Calculated properties

Crystal  Symmetry  Theory  Atomic volume [Å^3/atom]
rhombohedral LuAlO3  R3m  SevenNet-0+D3(BJ) (machine-learned potential)  10